DFT results

(10-10) trigonal Rh₅Co surface (P-3m1, No. 164), slab thickness = 6.9 Å; r2SCAN+rVV10 (remark: doubtful); net magnetization 0.47 μB per atom
Sr2LuBiO6 (C2/m), Hf substituting for Lu, 1 in 4; BLYP (remark: doubtful); net spin magnetic moment per cell 0.325 μ_B; maximum spin magnetic moment on a single atom 0.031 μ_B
rhombohedral TiTa₂NbC₃ (R3m, No. 160), neutral C vacancy defect (next to 3 Nb and 3 Ta), 28-atom supercell; BLYP; DOS near EF (about ±0.4 eV) 0.551 states/eV per atom
monoclinic Ni₃Pt₅Pd₆Al₂ (C2, No. 5); HSEsol; calculated band gap Eg 0.00 eV
PdAg2GaF6 (P-1), (110) surface, 6.5 Å film; HSE06; DOS near EF (about ±0.2 eV) 0.254 states/eV per atom
Y3Ag3Al8 (C2/m), Si substituting for Al (5-fold site), 1 in 16; PBEsol; DOS near EF (about ±0.4 eV) 0.375 states/eV per atom
(100) tetragonal ordered Zr₀.₅Ti₀.₅O₂ surface (P-42₁m, No. 113), slab thickness = 4.7 Å; rigid-ion Morse (force field); specific surface energy 2.11 J/m²
tetragonal Ba₂AgGa₄Ge₃ (P-4m2, No. 115), neutral Ga vacancy defect (site 1 of 3), 30-atom supercell; r2SCAN; DOS near EF (about ±0.4 eV) 0.314 states/eV per atom
orthorhombic Hf₂Zr₃Rh₃ (Immm, No. 71); PBEsol; formation energy from the elements -0.57 eV/atom
monoclinic MnFe₅Ni₆ (C2/m, No. 12); r2SCAN; DOS near EF (about ±0.4 eV) 0.650 states/eV per atom; spin polarisation near the Fermi level -56.86 %; maximum spin magnetic moment on a single atom 3.588 μ_B
monoclinic V₂MoTe₆ (C2/m, No. 12); r2SCAN+D3(BJ); mean atomic volume 25.0 Å3/atom
HfSe₂, Te replacing Se in a sheet, site fraction 1/32; HISS; ionization energy 6.44 eV
Sr4Mg3Zn2 (C2/m), (110) surface, 8.5 Å film; HSE06; calculated band gap Eg 0.00 eV
(10-10) rhombohedral GaF₃ surface (R-3c, No. 167), slab thickness = 4.3 Å; HSE06 (remark: doubtful: the cells may differ in a second way, such as a distortion that only some of them made, so their differences needn't come from the stated change); ionization energy 11.69 eV
Ca3Mg4 (I4/mmm); vdW-DF-cx (remark: doubtful); DOS near EF (about ±0.2 eV) 0.582 states/eV per atom
monoclinic SrAu₃Ge (C2/m, No. 12), neutral Sr self-interstitial, 30-atom supercell; vdW-DF3-opt1 (remark: doubtful: the average over energy may be far from the value at the Fermi level itself, and can even change the other way); DOS near EF (about ±0.4 eV) 0.377 states/eV per atom